PET-OMAD-S+D3(BJ) (machine-learned potential) run on ScSbTe₃ (P3m1, #156) finished: elastic stiffness constant C11 = 42.18 GPa, elastic stiffness constant C12 = 18.25 GPa, elastic stiffness constant C13 = 23.80 GPa, elastic stiffness constant C33 = 64.93 GPa, elastic stiffness constant C44 = -30.18 GPa
PET-OMAD-S+D3(BJ) (machine-learned potential) run on Sc2CaS4 (Fd-3m) finished: elastic stiffness constant C11 = 108.8 GPa, elastic stiffness constant C12 = 37.00 GPa, elastic stiffness constant C13 = 73.32 GPa, elastic stiffness constant C33 = 75.03 GPa, elastic stiffness constant C44 = 35.34 GPa
DFT-PBEsol run on spinel Hf₃N₄ (remark: doubtful) finished: elastic stiffness constant C11 = 331.3 GPa
vdW-DF-cx run on MgGeO2 (P4mm) (remark: doubtful: the cell is unstable against strain in DFT) finished: elastic stiffness constant C11 = 62.09 GPa, elastic stiffness constant C12 = 99.04 GPa, elastic stiffness constant C13 = 11.81 GPa, elastic stiffness constant C33 = 19.17 GPa, elastic stiffness constant C44 = -10.18 GPa
DFT (r2SCAN) run on B2 TaRu (remark: doubtful: the cell is unstable against strain in DFT) finished: elastic stiffness constant C11 = 117.1 GPa, elastic stiffness constant C12 = 346.2 GPa, elastic stiffness constant C44 = 87.32 GPa
PET-OMat-S (machine-learned potential) run on Fe₄P (Pm3̄m, #221) finished: elastic stiffness constant C11 = 240.5 GPa, elastic stiffness constant C12 = 16.49 GPa, elastic stiffness constant C44 = -21.67 GPa
PET-OMAD-S (machine-learned potential) run on YAl4GaN6 (P3m1) (remark: doubtful: the cell is unstable against strain in DFT) finished: elastic stiffness constant C11 = 296.9 GPa, elastic stiffness constant C12 = 110.2 GPa, elastic stiffness constant C13 = 96.24 GPa, elastic stiffness constant C33 = 314.8 GPa, elastic stiffness constant C44 = -44.97 GPa
PET-OMAD-S (machine-learned potential) run on Bi₂VSbO₈ (I4̄, #82) finished: elastic stiffness constant C11 = 176.0 GPa, elastic stiffness constant C12 = 138.6 GPa, elastic stiffness constant C13 = 84.17 GPa, elastic stiffness constant C33 = 163.0 GPa, elastic stiffness constant C44 = 28.62 GPa
SevenNet-l3i5 (machine-learned potential) run on AgYSTe (R3m, #160) finished: elastic stiffness constant C11 = 63.27 GPa, elastic stiffness constant C12 = 55.35 GPa, elastic stiffness constant C13 = 33.34 GPa, elastic stiffness constant C33 = 58.74 GPa, elastic stiffness constant C44 = -13.93 GPa
DFT-PBE run on TiGe (F4̄3m, #216) (remark: doubtful: the cell is unstable against strain in DFT) finished: elastic stiffness constant C11 = 52.60 GPa, elastic stiffness constant C12 = 64.48 GPa, elastic stiffness constant C44 = -10.37 GPa
PET-OMAD-S (machine-learned potential) run on Cd₃Ag₃AsP₂ (P6̄, #174) finished: elastic stiffness constant C11 = 103.0 GPa, elastic stiffness constant C12 = 82.96 GPa, elastic stiffness constant C13 = 68.40 GPa, elastic stiffness constant C33 = 100.1 GPa, elastic stiffness constant C44 = -11.29 GPa
PET-OMAD-S (machine-learned potential) run on body-centered cubic K finished: elastic stiffness constant C11 = 1.26 GPa, elastic stiffness constant C12 = 6.15 GPa, elastic stiffness constant C44 = 3.11 GPa [measured: C11 3.7 GPa (300 K), C12 3.14 GPa (cubic, single crystal, 295 K), C44 1.88 GPa (cubic, single crystal, 295 K)]
PET-OMat-S (machine-learned potential) run on Ag (I4/mmm, #139) (remark: doubtful: the cell is unstable against strain in DFT) finished: elastic stiffness constant C11 = 81.09 GPa, elastic stiffness constant C12 = 95.11 GPa, elastic stiffness constant C13 = 86.08 GPa, elastic stiffness constant C33 = 98.37 GPa, elastic stiffness constant C44 = 46.10 GPa
DFT-PBEsol run on Ru₂TaSn (Fm3̄m, #225) (remark: doubtful: the cell is unstable against strain in DFT) finished: elastic stiffness constant C11 = 184.8 GPa, elastic stiffness constant C12 = 274.4 GPa, elastic stiffness constant C44 = 73.17 GPa
DFT (LDA) run on BiVC2 (R3m) (remark: doubtful: the cell is unstable against strain in DFT) finished: elastic stiffness constant C11 = 212.2 GPa, elastic stiffness constant C12 = 97.34 GPa, elastic stiffness constant C13 = 22.66 GPa, elastic stiffness constant C33 = 41.34 GPa, elastic stiffness constant C44 = -12.69 GPa
DFT (r2SCAN) run on K₃As₅O₉ (P31m, #157) (remark: doubtful: the cell is unstable against strain in DFT) finished: elastic stiffness constant C11 = 32.80 GPa, elastic stiffness constant C12 = 11.41 GPa, elastic stiffness constant C13 = 2.91 GPa, elastic stiffness constant C33 = 23.15 GPa, elastic stiffness constant C44 = -8.78 GPa